DFT results

tetragonal AgGaZr$_2$O$_6$ (No. 123) by GGA-PBEsol -> formation energy -1.94 eV/atom
orthorhombic Ag$_4$GeSiSb$_4$ (No. 38) by DFT-LDA (remark: doubtful: it includes the strain energy of another functional's geometry) -> formation energy 0.28 eV/atom